First-principles data

1. molybdenum (Mo) (Im-3m, cubic), vacancy-trapped phosphorus, P at a site neighboring 14 Mo: PBEsol on rescaled r2SCAN geometries (remark: not checked against measurements) binding energy of interstitial P to the vacancy (positive if they attract, without zero-point energy) 7.09 eV, binding energy of interstitial P to the vacancy (positive if they attract, with zero-point energy from r2SCAN) 7.15 eV
2. Nb2Be17 (R-3m, rhombohedral), relaxed using the r2SCAN functional: HSE06 product ρλ of resistivity and mean free path (constant mean free path, along a) 15.8 ×10⁻¹⁶ Ω m², product ρλ of resistivity and mean free path (constant mean free path, along c) 14.1 ×10⁻¹⁶ Ω m², product ρλ of resistivity and mean free path (constant mean free path, from the conductivity's mean over directions) 15.2 ×10⁻¹⁶ Ω m²
3. Y-doped monoclinic Hf0.5Zr0.5O2 (P21/c) with Y on 6.25% of cation sites and charge-compensating vacancies on 1.56% of O sites, epitaxial constraint: polar phase (001), biaxial strain -1%, orientation of lowest energy for this phase, 1 SQS, Hf15Zr15Y2O63: LDA (remark: not checked against measurements) mean static permittivity (at fixed strain) 17.5, static permittivity normal to the film (at fixed strain, with its long axis along the film's normal and its twofold axis in the film's plane) 15.1, mean optical permittivity 5.07, lowest principal static permittivity (at fixed strain) 14.9, middle principal static permittivity (at fixed strain) 18.4, highest principal static permittivity (at fixed strain) 19.3
4. gallium (Ga) (Cmcm, orthorhombic), r2SCAN-relaxed structure, a < c < b: r2SCAN (remark: the lattice has imaginary phonons at 295 K in one or more functionals) ballistic conductance per area (across the (001) plane) 1.22 ×10¹⁵ S/m², ballistic conductance per area (across the (100) plane) 0.899 ×10¹⁵ S/m², ballistic conductance per area (across the (010) plane) 0.974 ×10¹⁵ S/m², ballistic conductance per area (across the (110) plane) 0.916 ×10¹⁵ S/m², ballistic conductance per area (across the (101) plane) 1.09 ×10¹⁵ S/m², ballistic conductance per area (across the (011) plane) 1.16 ×10¹⁵ S/m²
5. the gas-phase dissociative ionization e⁻ + SnMeF2 → SnF2 + CH3⁺ + 2 e⁻: ωB97M-V//ωB97X-D3(BJ) (remark: not checked against measurements) thermochemical threshold energy at 0 K 10.49 eV
6. GaAl7N8 (Cm), Mo on Al's site, an ordered alloy, on the 4b site with 4 N neighbours at a mean 1.89 Å, in the growth that favours it most, with chemical potentials relative to the elements of -0.16 eV for Mo and -2.23 eV for Al: r2SCAN with HSE06 band edges (remark: an unsure finite-size correction; not checked against measurements) formation energy with Fermi level at valence band top (charge +3) -3.13 eV, formation energy with Fermi level at valence band top (charge -3) 19.32 eV
7. amorphous In-Ga-Zn-O (In:Ga:Zn = 5:1:3), 12 O atoms (those within 4 Å of the defect) at an O vacancy (charge +2; the missing O was bonded to 3 In and 1 Zn; nearest metals In at 2.3 Å, In at 2.3 Å, Zn at 2.6 Å, In at 2.6 Å and In at 3.7 Å): r2SCAN (remark: not checked against measurements; a learned potential made the glass; without the cell's charged background, about 0.2 eV higher per unit of positive charge) mean initial-state O 1s binding-energy shift (relative to the same atoms without the defect) 0.29 eV
8. monoclinic HfO2 (P21/c), C on O's site next to S on O's site, charge +4, at a 3-fold site of O, C1 symmetry, local vibrational mode: the 2nd highest of 3, mainly a stretch of O-C: r2SCAN (remark: its lab check passed, but had no case like this) isotope shift of the harmonic wavenumber (¹³C in place of ¹²C at the defect's C) -30.1 cm-1, isotope shift of the harmonic wavenumber (¹⁸O in place of ¹⁶O at an O 1.34 Å from the defect's C) -16.9 cm-1